When V_O–H complex with a single H in a-InGaZnO4 (quenched at 270 K/ps) (Ga–H–In bridge in charge state +1, Ga–H 1.71 Å, H–In 1.97 Å, min. H···O separation 2.42 Å) is calculated with DFT (r2SCAN) (remark: a learned potential made the glass; this method's wavenumbers just missed their lab check), the frequency of the highest harmonic H mode is 1595 1/cm and the QB(H) is -0.50 e.